Calculated properties

Crystal & Space group & Theory & Remark & Result \\
\hline
PrEuTiO₄ & Pca2₁ & r²SCAN+U & 4f moments left out; the magnetic order is undecided & largest atomic magnetic moment 6.60 μB; μ0M 0.92 T; lowest energy among non-FM spin configurations, referenced to FM 0.0 meV per magnetic atom \\
Ba₃NiO₅ & I4/mcm & r2SCAN & - & largest atomic magnetic moment 1.93 μB; μ0M 0.30 T; absolute spin polarisation at the Fermi level 100 %; lowest energy among non-FM spin configurations, referenced to FM 7 meV per magnetic atom \\
K3Mn5Al2Ge2O18 & P1 & r²SCAN+rVV10 & - & largest atomic magnetic moment 3.16 μB; μ0M 0.00 T; lowest energy among non-FM spin configurations, referenced to FM -22 meV per magnetic atom \\
Cr₃Ni₃C & Fd-3m & r2SCAN & - & largest atomic magnetic moment 2.16 μB; μ0M 0.00 T; absolute spin polarisation at the Fermi level 0.00 %; lowest energy among non-FM spin configurations, referenced to FM -85 meV per magnetic atom \\